First-principles data

| crystal | system | theory | remark | result |
|---|---|---|---|---|
| reaction SiH3OCH(CH3)2* → CH3CH(CH3)O* + SiH3* on Si/Ti-terminated C54-TiSi2(131) (axes a < b < c) | - | harmonic transition-state theory on r2SCAN+rVV10//rev-vdW-DF2 | the same calculation in rev-vdW-DF2 missed its lab check on barriers; no saddle, as the path falls straight to the products | log10 kf(200 °C) in s⁻¹ 12.6; log10 kf(300 °C) in s⁻¹ 12.7; log10 kf(400 °C) in s⁻¹ 12.7; base-10 logarithm of the per-site reverse rate constant in s⁻¹ at 300 °C and unit coverages 4.8; log10 γ at 300 °C, γ = reaction probability per gas-surface collision 0.0 |
| amorphous SiO2 with a free OH density of 1.4 nm⁻² | etch step (*O)SiF3 + HF(g) → *OH + SiF4(g) (HF breaking the last Si-O back bond, with a neighbouring group of the surface as the proton's relay; once the site has reacted with 2 HF), four-coordinate Si site, Si-F = 1.56/1.57/1.58 Å and Si-O = 1.59 Å in the initial state, 1.59 Å bond dissociates, 1.45 nm² periodic cell | r2SCAN+rVV10 | one patch of a glass that a learned potential made; one site of one small amorphous model; the surface is metastable, as it has a lower form | change in supercell dipole along the outward surface normal, from the pre-reaction surface to the post-reaction surface free of gaseous products 0.41 e Å |